First-principles data

Calculations on Fe3CrO6 (space group Cm) (transition: Curie) with r2SCAN linear response yield a Curie-Weiss temperature by linear response of -1369 K.
Calculations on BaMn2N2 (space group I4/mmm) (transition: Néel) with PBE+U linear response yield a Curie-Weiss temperature by linear response of -3259 K, a magnon bandwidth by linear response of 231 meV and a magnon speed by linear response of 59.2 km/s.